First-principles data

Calculations on a Zn atom (bonded to 4 O; 2.94 Å from the defect) at an O vacancy holding two H (charge 0; as two H on metals; the missing O was bonded to 3 In and 1 Zn; nearest metals In at 2.1 Å, In at 2.3 Å, Zn at 2.3 Å, In at 2.4 Å and Zn at 2.9 Å) in glassy InGaZnO₄ with r2SCAN meta-GGA (remark: such values missed their lab check; a learned potential made the glass; includes a lasting rearrangement of the glass) yield a ⁶⁷Zn NMR quadrupolar coupling parameter C_Q of 16.5 MHz and a quadrupolar asymmetry parameter ηQ of 0.30.